PET-MAD-S 1.6 (machine-learned potential) predicts that trigonal SnPb2SSe2 [P-3m1] (biaxially strained by +1% in the (10-10) plane) has a volume of 28.2 Å³/atom. r²SCAN predicts that rhombohedral Ta2BaAs2O11 [R-3m] (remark: without LO-TO splitting) has a highest zone-center phonon of 1067 cm-1.